First-principles data

With MS-PBEl, we obtain for the (100) surface of Ni3Al [Pmmn] (4.0 Å film) a work function φ of 4.80 eV. Calculations on the (110) surface of YbPdBi [F-43m] (9.4 Å film) with DFT-r2SCAN yield a work function φ of 3.78 eV. With GAM, we obtain for tetragonal Pt8Co (110) [I4/mmm, #139] (thickness t = 17.5 Å) (remark: doubtful) a work function φ of 5.30 eV. With DFT-r2SCAN, we obtain for tetragonal Ga2AuPdCa (100) [P4/nmm, #129] (thickness t = 4.2 Å) (remark: doubtful) a work function φ of 3.66 eV. With DFT-HSE06, we obtain for monoclinic Cu3Pt2Co2 (001) [C2/m, #12] (thickness t = 11.9 Å) a work function φ of 4.09 eV. Calculations on monoclinic AlPt6Y2 (001) [C2/m, #12] (thickness t = 18.0 Å) with DFT-r2SCAN yield a work function φ of 4.63 eV. Calculations on hexagonal Au5Ba (10-10) [P6/mmm, #191] (thickness t = 12.0 Å) with rev-vdW-DF2 yield a work function φ of 4.93 eV. Calculations on a (110) thin film of ZnAu2Ni (≈8 Å thick, Au → Ag substitution at the outermost Au sites) with DFT-PBEsol yield a work function φ of 4.59 eV.